First-principles data

Sr6YRhB6O18 (R-3, No. 148), Li_Sr center | r²SCAN with HSE06 band edges (remark: further charges may be stable) | number of singly occupied orbitals in the 0 charge state: 1 | number of singly occupied orbitals in the -1 charge state: 0.00